First-principles data

RPBE on r2SCAN geometries run on interstitial Zr in amorphous Ni60Nb40, initial guess: largest voids, structure relaxed, mean across sites (remark: not checked against measurements; a learned potential made the glass) finished: E_sol (ref. bulk Zr) = 0.75 eV